Within scalar-relativistic MP2, a two-atom system of uncharged Ne and Sc in free space (energies in the center-of-mass system, classical scattering by the repulsive branch of the lowest state identified) (remark: not checked against measurements) is found to have a momentum-transfer cross section at 100 eV of 2.59 Å², a momentum-transfer cross section at 300 eV of 1.38 Å², a momentum-transfer cross section at 1000 eV of 0.654 Å² and a momentum-transfer cross section at 3000 eV of 0.271 Å².